Computed values

[HISS] interstitial oxygen close to the interface between Al2O3 and GaN(0001), 2.2 Å into the GaN from interface 1, the Ga face, (0001), of GaN against Al2O3, bonded to 4 Ga at charge +2, bonded to 3 Ga at charge -2 (remark: one site in one model; a metastable level in HSE06; not converged with the cell's size; the same calculation in HSE06 missed its lab check): transition level above valence band of GaN (-1/-2) = 2.42 eV
[TASK] V_Ga near the interface of pseudomorphic Al0.25Ga0.75N on GaN(0001), Al0.25Ga0.75N side of interface 2, which is the N-polar (000-1) face of GaN, 1.0 Å in, 4 N nearest neighbours (remark: one site in one model; one charge is only metastable; the defect moves or rebonds away from this site; not converged with the cell's size; the same calculation in HSE06 missed its lab check): transition level above valence band of GaN (+4/+3) = -0.52 eV
[DFT-r2SCAN] C at the N site near the Si3N4-on-GaN polar-face interfaces, d = 3.9 Å into GaN, interface 1: Ga-polar GaN(0001)/Si3N4 (remark: one site in one model; the same calculation in HSE06 missed its lab check): transition level above valence band of GaN (0/-1) = 0.51 eV
[DFT-r2SCAN] interstitial hydrogen close to the interface between SiO2 and GaN(1-100), 1.3 Å into GaN from interface 2, bonded to 1 N in charge state +1 and to 3 Ga in charge state -1 (remark: one site in one model; one charge is only metastable; the H stays a proton, with its electrons on the stack's own atoms; its depth differs with its charge; the same calculation in HSE06 missed its lab check): transition level above valence band of GaN (0/-1) = 2.38 eV
[HISS] missing N atom near the interface of a HfO2 film on GaN(0001), 1.5 Å into the GaN from interface 1 (Ga-face (0001) GaN against HfO2), site bonded to 4 Ga (remark: one site in one model; a metastable level in HSE06; the defect moves or rebonds away from this site; includes a wider rearrangement of the stack; the same calculation in HSE06 missed its lab check): transition level above valence band of GaN (+2/+1) = 1.84 eV
[HISS] Ga vacancy near the interface between Al2SiO5 and GaN(0001), 4.1 Å into the GaN from interface 2 (N-face (000-1) GaN against Al2SiO5), site bonded to 4 N (remark: one site in one model; a metastable level in HSE06; the defect moves or rebonds away from this site; not converged with the cell's size; the same calculation in HSE06 missed its lab check): transition level above valence band of GaN (+3/+1) = 1.24 eV, transition level above valence band of GaN (+2/+1) = 1.25 eV